{"compound": "gas-phase reaction W(NtBu)2(OMe)2 → W(NtBu)2(OMe) + OMe", "method": "PBE0-D3(BJ)", "interatomic distance from tungsten to the oxygen atom of the leaving ligand in the reactant [angstrom]": 1.887, "Σ(Wiberg-Mayer bond orders) to the leaving ligand": 0.83, "relaxed force constant of the bond that breaks [N/m]": 400, "atoms-in-molecules (AIM) charge on the leaving ligand in the reactant [e]": -0.58, "ΔE_elec for dissociation into unrelaxed fragments [kJ/mol]": 445}